We ran HSE06-D3(BJ)//r2SCAN+rVV10 on the reaction Ru(EtCp)* + H2 → RuH* + EtCpH on β-Si3N4(0001) with 6.0 OH and 6.0 NH per nm², carrying the product of O-H* + Ru(EtCp)(NC4H4) → O-Ru(EtCp)* + pyrrole (surface cell area 1.50 nm²) (remark: not checked against measurements; a spin crossing wasn't calculated; the saddle may be that of another motion; the slab has a lower form) and found that its E$_{TS}$ − E$_{IS}$, with the adsorbed state as initial state (IS) is 4.50 eV and its apparent barrier (transition state vs. separated reactants) is 3.86 eV.